{"formula": "m-ZrO₂ (1̄11) slab in vacuum (P21/c, 6 cation layers)", "case": "indium doping in the innermost layers, 2 In in place of Zr plus 1 O vacancy per 44 Å², bare surfaces", "xc": "r2SCAN on r2SCAN+rVV10 geometries", "remark": "not checked against measurements", "energy of solution per In ion, bixbyite In₂O₃ taken up, monoclinic ZrO₂ given off [eV per In]": 1.002, "vacuum-level step change abs(ΔE_vac(doped) − ΔE_vac(undoped)) [eV]": 0.12}
{"formula": "freestanding (110)-oriented rutile SnO₂ (P42/mnm) film 6 cation layers thick", "case": "2×1 in-plane supercell, bare slab, 2 In replacing Sn plus 1 O vacancy in a 43 Å² cell, dopants in the topmost cation layer", "xc": "r2SCAN on r2SCAN+rVV10 geometries", "remark": "not checked against measurements", "solution energy (taking up bixbyite In2O3 and giving off rutile SnO2) [eV per In]": 0.020, "dopant-induced shift in the vacuum-level step ΔE_vac (dopant side minus far side) [eV]": -0.84}